VPd$_{3}$Au$_{2}$ (Cmmm) / HSE06 hybrid DFT (remark: not the ground state; doubtful) / V/N: 16 Å³/atom
PbCd$_{4}$Te$_{4}$Se (Imm2) / r2SCAN meta-GGA / average ε$_{∞}$: 7.399 / n$_{∞}$ (orientational average): 2.720
ZrHf$_{3}$Al$_{2}$C$_{2}$ (P3m1), lattice parameters set to ZrNb$_{3}$Al$_{2}$C$_{2}$ values / vdW-DF2 / N(E) within ~0.2 eV of E$_{F}$: 0.374 states/eV per atom
Mg2SeTe (P4/mmm) / DFT (PBEsol) / bulk modulus B: 56 GPa
W$_{3}$MoSe$_{2}$Te$_{6}$ (P3m1), under uniaxial strain of +2.4% in the [1-100] direction / r2SCAN+rVV10 / strain-induced change in total energy: 5.964 meV atom⁻¹ / uniaxial stress σ (positive in tension): 3.218 GPa
LaCuP2 (I-4m2) / HSE06 hybrid DFT / calculated electronic band gap: 0.0 eV
Sn$_{2}$Cu (I4/mcm) / r2SCAN meta-GGA / ΔE$_{f}$: 0.2 eV per atom
SnP$_{3}$ (R-3m) / r2SCAN+rVV10 (remark: doubtful: it includes the strain energy of another functional's geometry) / ΔE$_{f}$: 0.0 eV per atom